Calculations on hexagonal NiP2PdSr2 in P-6m2, No. 187 with DFT-r2SCAN yield an electronic DOS at the Fermi energy of 0.56 per eV per atom.
Calculations on Ca2Pt3Ga in R-3m with DFT-r2SCAN yield an electronic DOS at the Fermi energy of 0.38 per eV per atom.
Calculations on rhombohedral CoIr2Pd in R-3m, No. 166 with DFT-r2SCAN yield an electronic DOS at the Fermi energy of 1.22 per eV per atom.
Calculations on orthorhombic AuSi2Ti in Cmcm, No. 63 with DFT-r2SCAN yield an electronic DOS at the Fermi energy of 0.46 per eV per atom.
Calculations on tetragonal AlGaLa2 in P4/mmm, No. 123 with DFT-r2SCAN yield an electronic DOS at the Fermi energy of 0.34 per eV per atom.
With r2SCAN+rVV10, we obtain for orthorhombic SSb4Y5 in Immm, No. 71 an electronic DOS at the Fermi energy of 0.23 per eV per atom.
With DFT-r2SCAN, we obtain for tetragonal Hf2PdW in P4/mmm, No. 123 an electronic DOS at the Fermi energy of 0.62 per eV per atom.
With DFT-r2SCAN, we obtain for Cu3AuZn2 in C2/c an electronic DOS at the Fermi energy of 0.33 per eV per atom.
Calculations on RuIr4Ga5 in P4/mmm with DFT-r2SCAN yield an electronic DOS at the Fermi energy of 0.19 per eV per atom.
With DFT-r2SCAN, we obtain for orthorhombic Sb2TiZr3 in Immm, No. 71 an electronic DOS at the Fermi energy of 0.35 per eV per atom.
With DFT-r2SCAN, we obtain for orthorhombic Ir3Si5Zr2 in Ibam, No. 72 an electronic DOS at the Fermi energy of 0.23 per eV per atom.
With DFT-r2SCAN, we obtain for MgPd3Sb2 in C2/m an electronic DOS at the Fermi energy of 0.37 per eV per atom.